crystal & symmetry & functional & result \\
\hline
NpBe2Si2 & P4/nmm & r²SCAN & Fermi-level DOS including spin-orbit effects 0.33 per eV per atom \\
Sr2MnRh3Sn4 & P-4m2 & r²SCAN & Fermi-level DOS including spin-orbit effects 0.66 per eV per atom \\
Sc2MgPt & P4/mmm & r²SCAN & Fermi-level DOS including spin-orbit effects 0.56 per eV per atom; E_coh with spin-orbit coupling 4.42 eV/atom \\
SrRh6Sb4 & P-6m2 & r²SCAN & Fermi-level DOS including spin-orbit effects 0.53 per eV per atom \\
Fe2CoPt & I4/mmm & r²SCAN & Fermi-level DOS including spin-orbit effects 0.66 per eV per atom; E_coh with spin-orbit coupling 4.92 eV/atom \\
Ta2Fe5SiB2 & P4/mbm & r²SCAN & Fermi-level DOS including spin-orbit effects 0.30 per eV per atom; E_coh with spin-orbit coupling 5.86 eV/atom \\
Ti4TaCo5 & P4/mmm & r²SCAN & Fermi-level DOS including spin-orbit effects 0.60 per eV per atom; E_coh with spin-orbit coupling 5.29 eV/atom \\
NiRh3Pt4 & C2/m & r²SCAN & Fermi-level DOS including spin-orbit effects 1.29 per eV per atom; E_coh with spin-orbit coupling 5.14 eV/atom \\
CaSc2MgAu4 & R-3m & r²SCAN & Fermi-level DOS including spin-orbit effects 0.60 per eV per atom \\
La6MnSb2 & P-62m & r²SCAN+rVV10 & Fermi-level DOS including spin-orbit effects 0.62 per eV per atom \\
W3Mo & P4/mmm & r²SCAN & Fermi-level DOS including spin-orbit effects 0.44 per eV per atom \\
Sr2MgAu7 & P-4m2 & r²SCAN & Fermi-level DOS including spin-orbit effects 0.46 per eV per atom \\